Simulation summary

We ran ωB97M(2)//PBE0-D3(BJ) on the gas-phase reaction BH2(NEtMe) → BH2(NHMe) + C2H4 (remark: not checked against measurements) and found that its one-step enthalpy of the transition state relative to the reactants at 298 K is 370.5 kJ mol⁻¹. We ran DFT-r2SCAN on an Al atom (bonded to 1 O at 1.85 Å and 7 Ti at 2.85 to 3.22 Å; in the electrode's outer plane) in a stack of amorphous HfO2 between Ti3AlC(001) electrodes (remark: one small model of the interface; the stack's own moments are left out) and found that its ground-state Bader charge of Al is -0.10 e. When an ordered monolayer of the alcohol C4H10O (R-OH → RO* + H*, R = butyl, H* on a surface anion) on bare monoclinic HfO₂(-111) substrate is calculated with BEEF-vdW on rev-vdW-DF2 geometries (remark: this kind of calculation missed its lab check; at one density or more, protons moved, so the layer isn't quite the equation's product), the coverage Γ with the lowest energy per adsorbed molecule (2.29 or 4.58) is 2.29 molecules/nm². When O-deficient, Sc-doped monoclinic Hf₀.₅Zr₀.₅O₂ (P21/c), 6.25% of cation sites holding Sc and 1.56% of O sites empty for charge neutrality (coherent with the (111) plane of the polar phase at -2% biaxial strain, in its own most stable orientation, one SQS supercell (Hf₁₅Zr₁₅Sc₂O₆₃)) is calculated with r2SCAN+rVV10 (remark: the monoclinic phase is strongly distorted), the effective coordination number of O is 3.3 and the average length of bonds to O is 2.122 Å. We ran transition-state theory on rev-vdW-DF2//r2SCAN+rVV10 on the reaction Hf(NMe2)4 → C8H23HfN4* + H* (by C-H scission; Hf(NMe2)4 = tetrakis(dimethylamido)hafnium) at a full inhibitor layer of butanethiol (bound by BuSH → C4H9S* + ½ H2; 5.7 per nm²), less one molecule per cell, on clean Ru(0001) (10 Pa gas pressure, 1.57 nm² cell) (remark: not checked against measurements; a product has no bond to the surface, and might desorb; an unconfirmed saddle; with estimated vibrations) and found that its log10 k_r (reverse reaction, k_r in s⁻¹) at 250 °C is 2.5. When the 8-formula-unit perovskite SrTiO₃ cell containing 1 Mg and 2 Nb in place of Ti atoms (lowest-energy configuration found, zero stress, space group P1) is calculated with r2SCAN+rVV10 (remark: not checked against measurements; its symmetry isn't settled), the theoretical VBM–CBM gap is 2.4 eV. We ran harmonic transition-state theory on optB88-vdW//rev-vdW-DF2 on CH₂CH* → CH₂C* + H* on the Mo/Si-terminated (110) surface of tetragonal MoSi₂ (remark: the same calculation in rev-vdW-DF2 missed its lab check on barriers) and found that its log10 k_fwd (s⁻¹) at 200 °C is 8.2, its log10 k_fwd (s⁻¹) at 300 °C is 9.1, its log10 k_fwd (s⁻¹) at 400 °C is 9.7 and its log₁₀(k_−1/s⁻¹), reverse step, per site with θ = 1 for each reacting adsorbate, T = 300 °C is 5.0. We ran r2SCAN with semicore states on an O atom (bonded to 1 In and 2 Ga at 1.82 to 2.15 Å) (the higher in coupling of 2 such) in amorphous In-Ga oxide (In:Ga = 3:1) (defect-free, quenched sample 4) (remark: such values missed their lab check; a learned potential made the glass) and found that its NQCC C_Q for ¹⁷O is 5.83 MHz. When the reaction ZnEt2 → C4H9Zn* + H* (by C-H scission; ZnEt2 = diethylzinc) at a full inhibitor layer of aniline (bound by aniline → C6H6N* + ½ H2; 2.6 per nm²) on clean Mo(110) (10 Pa gas pressure, 1.54 nm² cell) is calculated with transition-state theory on optB88-vdW//r2SCAN+rVV10 (remark: not checked against measurements; assumes that the H is carried off; its electronic state is in doubt; the inhibitors move aside, over an unknown barrier; with estimated vibrations), the log10 of the net rate per site in s⁻¹ at 150 °C, for this reaction in the absence of competing ones is -18.7, the log10 of the net rate per site in s⁻¹ at 250 °C, for this reaction in the absence of competing ones is -15.1 and the log10 of the net rate per site in s⁻¹ at 350 °C, for this reaction in the absence of competing ones is -12.6. We ran HSE06-D3(BJ)//r2SCAN+rVV10 with a ωB97M-V cluster correction on the etch step (*Si)3Si• + CH2F2(g) → (*Si)3SiF + CH2F(g) (the dangling bond taking F from CH2F2) on H/Si(111) at a coverage of one H on every top-layer Si atom (supercell cross-section 1.15 nm²) (remark: r2SCAN+rVV10 missed its lab check on barriers; semilocal DFT tends to lower or remove radicals' barriers) and found that its ΔE‡ relative to the adsorbed reactants is 1.29 eV, its relative TS energy (separated reactants = 0) is 1.13 eV, its reverse activation energy relative to the adsorbed products is 1.88 eV and its overall energy barrier (largest increase from any state to a subsequent one, including desorption) is 1.29 eV. We ran B2GP-PLYP-D3(BJ)//ωB97X-D3(BJ) on the gas-phase ion-pair process e⁻ + SiO(OH)₂ → SiO(OH)⁺ + OH⁻ + e⁻ (remark: not checked against measurements) and found that its thermochemical onset at 0 K is 12.70 eV. When the Cl_{C}–Si_{C} complex in 4H-SiC (4H polytype, charge +3, C1 symmetry, local vibrational mode: the 2nd highest of 2, in a phonon gap) is calculated with HSE06 at r2SCAN's lattice (remark: its lab check passed, but had no case like this), the harmonic wavenumber is 689 cm⁻¹.